DFT results

| formula | space group | theory | partial DOS of Y 4d states at EF per eV and Y atom | partial DOS of Rh 4d states at EF per eV and Rh atom | partial DOS of In 5s states at EF per eV and In atom | partial DOS of In 5p states at EF per eV and In atom |
|---|---|---|---|---|---|---|
| Y2RhIn | P4/mmm, tetragonal | r2SCAN meta-GGA | 0.41 | 0.70 | 0.055 | 0.38 |